Computed values

Calculations on MnZnCr3AlSe8 (space group R3m) with MACE-MPA-0 (machine-learned potential) yield a V/N of 22 A^3/atom.